wurtzite AlN with 8.33% Lu on the cation sublattice, zero pressure, one Al44Lu4N48 SQS by PBEsol (remark: not checked against measurements) => unit-cell dimension a 3.165 Å, lattice constant c 5.016 Å
Zr3O [R-3c] by r2SCAN => lattice parameter a (hexagonal setting) 5.656 Å, cell dimension c referred to hexagonal axes 15.578 Å
Hf0.5Zr0.5O2:Be (Pca2₁, 9.38% cation-site substitution, 4.69% of O sites vacant for charge balance), zero pressure, one Zr15Hf14Be3O61 SQS by HSE06 (remark: not checked against measurements) => unit-cell dimension a 5.236 Å, b 5.016 Å, lattice constant c 5.083 Å
Zr3Cu4Si4 [Immm, #71], axes labelled in order of increasing length, a to c by r2SCAN => length of lattice vector a 3.926 Å, lattice constant b 6.370 Å, lattice parameter c 13.062 Å
hexagonal wurtzite AlN containing scandium on 33.3% of cation sites, arranged as whole columns along [0001], σ = 0, Al32Sc16N48 supercell by PBEsol => unit-cell dimension a 3.265 Å, lattice constant c 4.992 Å
Mg/Sn co-substituted wurtzite GaN with cation-site fractions of 4.17% Mg and 4.17% Sn, zero pressure, one Ga44Mg2Sn2N48 SQS by PBEsol (remark: not checked against measurements) => unit-cell dimension a 3.202 Å, lattice constant c 5.210 Å
Ca/Sn co-substituted wurtzite AlN with cation-site fractions of 12.5% Ca and 12.5% Sn, zero pressure, one Al36Ca6Sn6N48 SQS by PBEsol (remark: not checked against measurements) => unit-cell dimension a 3.243 Å, lattice constant c 5.153 Å
perovskite-type CaTiO3 in which scandium replaces 1 of the titanium atoms and fluorine replaces 1 of the oxygen atoms in 8 formula units, most stable configuration found, fully relaxed, P1 symmetry, pseudocubic a ≤ b ≤ c by PBEsol (remark: not checked against measurements) => length of lattice vector a 3.812 Å, lattice constant b 3.825 Å, lattice parameter c 3.843 Å, volume per f.u. 56.03 Å3, mean angle subtended at a shared anion by adjacent octahedral cations 152.2 deg, max. cell-angle deviation from 90° 1.4 deg
wurtzite GaN with 33.3% Gd on the cation sublattice, zero pressure, one Ga32Gd16N48 SQS by HSE06 (remark: not checked against measurements) => unit-cell dimension a 3.416 Å, lattice constant c 5.362 Å
In-substituted Al0.75Sc0.25N in the layered hexagonal phase, kept flat, with In at 4.17% cation-site occupancy, zero pressure, one Al34Sc12In2N48 SQS by LDA (remark: not checked against measurements) => unit-cell dimension a 3.391 Å, lattice constant c 4.242 Å
polar orthorhombic (Pca21) ZrO2 with Mg on 6.25% of the cation sites and compensating vacancies on 3.12% of the O sites, (111) film at 0% biaxial strain, one quasi-random Zr30Mg2O62 cell by PBEsol (remark: not checked against measurements) => unit-cell dimension a 5.221 Å, b 5.036 Å, lattice constant c 5.091 Å
rutile-type TiO2 with 1 Si substituted for Ti per 8 formula units, monoclinic Cm structure, (110) film constrained to the MoO2 lattice, directions refer to the ideal rutile cell, taking a ≤ b by r2SCAN+rVV10 (remark: not checked against measurements; for one orientation of the dopants) => length of lattice vector a 4.705 Å, lattice constant b 4.705 Å, lattice parameter c 2.781 Å, volume per f.u. 30.73 Å3, max. cell-angle deviation from 90° 3.3 deg
perovskite modification of BaZrO3, I4/mcm film in (001) orientation, strained -3% along both in-plane directions, a ≤ b in the pseudocubic basis by LDA (remark: not checked against measurements) => length of lattice vector a 4.021 Å, lattice constant b 4.021 Å, lattice parameter c 4.241 Å, volume per f.u. 68.59 Å3, mean angle subtended at a shared anion by adjacent octahedral cations 166.6 deg
TiO2 in the rutile structure with Al on 1 of the Ti sites and H on 1 of the interstitial sites in 8 formula units, most stable configuration considered, (001) epilayer with -2% biaxial strain, P1 symmetry, undistorted rutile axes ordered so that a ≤ b by r2SCAN+rVV10 (remark: not checked against measurements) => length of lattice vector a 4.430 Å, lattice constant b 4.545 Å, lattice parameter c 2.980 Å, volume per f.u. 30.00 Å3, max. cell-angle deviation from 90° 0.8 deg
cubic zinc-blende AlN with 8.33% of the cations substituted by Y, zero pressure, one Al44Y4N48 SQS by r2SCAN+rVV10 (remark: not checked against measurements) => unit-cell dimension a 4.438 Å
La-substituted GaN in the layered hexagonal phase, kept flat, with La at 33.3% cation-site occupancy, ε_xx = ε_yy = +3% referred to the wurtzite phase's (0001) plane, one SQS realization, Ga32La16N48 by PBEsol (remark: not checked against measurements) => unit-cell dimension a 3.534 Å, lattice constant c 5.442 Å